First-principles data

[DFT-HSE06] diamond cubic silicon, Zn_{Si}-Al_{Si}, charge 0, spin 1/2, about Cs symmetry, nucleus: Si with 1 Zn at 2.32 Å and 3 Si at 2.33 to 2.36 Å, 4.06 Å from the atom with the most spin (remark: the cell is far too small for this state): N↑ − N↓ in the atom's Voronoi cell = 0.001 electrons, s-orbital spin population in the atom's PAW sphere = -0.001 electrons, d-projected spin magnetization within the atom's PAW sphere = 0.002 electrons